Compound & Space group & Case & Theory & Remark & Result \\
\hline
PtPdAg14 & Amm2 & neutral Ag vacancy (site 5 of 7), 32-atom cell & HSE03 & - & density of states within about 0.4 eV of the Fermi level 0.266 states/eV per atom \\
FePtCo2Mn8 & Pm & - & r²SCAN & doubtful & bulk modulus 113 GPa \\
CsY2TlSe4 & P-6m2 & - & GGA-PBEsol & - & volume 29 Å³ per atom \\
monoclinic IrSbP(010) surface & P2₁/c, monoclinic & 12.3 Å thick layer & r²SCAN & - & surface energy 1.4 J/m² \\
tetragonal Pb₃Sn₂S₃Se₂(110) surface & I4mm, tetragonal & 11.8 Å thick layer & HSE & - & ionization energy 4.7 eV \\
Mg2AgInS4 & I-42m & Bi substituting for Mg, 1 in 10 & rMS-RPBEl & doubtful: it includes the strain energy of another functional's geometry & substitution energy 4.4 eV \\
tetragonal LaAsO₄ & I4₁/a, tetragonal & P substitutional on As, site fraction 1/10 & HSE & - & lattice constant a 5.164 Å; lattice constant c 11.88 Å; mean distance from the doped site to its 4 nearest neighbours 1.552 Å; change in volume per atom -0.629 % \\
tetragonal LaCu₂InGe(100) surface & P4/nmm, tetragonal & 8.5 Å thick layer & GAM & - & density of states within about 0.2 eV of the Fermi level 0.741 states/eV per atom \\
hexagonal Au₃Ag₂In(112̄0) surface & P6̄m2, hexagonal & 8.9 Å thick layer & r²SCAN+SOC & doubtful: it includes the strain energy of another functional's geometry & surface energy 0.7 J/m² \\
orthorhombic Zr₃Pt₃ZnGa₂ & Amm2, orthorhombic & - & r²SCAN & doubtful: the cell and its end members may not have kept one structure & energy of mixing from ZrPtGa and ZrPtZn in the P-62m structure -6.404 meV/atom \\
AlBN2 & Pc & - & TM & doubtful: it includes the strain energy of another functional's geometry & formation energy -1.1 eV per atom \\
tetragonal SrLaGe₄ & I4̄m2, tetragonal & neutral Sr vacancy, calculated in a cell of 30 atoms & r²SCAN+SOC & - & density of states within about 0.4 eV of the Fermi level 0.305 states/eV per atom \\
monoclinic In₅GaAs₃Sb₃ & Cm, monoclinic & neutral As vacancy (site 1 of 3), relative to the pure elements, supercell of 36 atoms & PET-MAD-S 1.6 (machine-learned potential) & - & formation energy 2.4 eV \\
PbSn3Se4 & Pm & - & GLLB-SC & - & electron effective mass 0.22 electron masses \\
triclinic Pd₅Au₄Ag₂(010) surface & P1̄, triclinic & 14.5 Å thick layer & PET-MAD-S 1.6 (machine-learned potential) & - & surface energy 1.4 J/m² \\
triclinic V₄O₂H₇F & P1, triclinic & - & HSE & - & largest spin moment on one atom 1.979 μB \\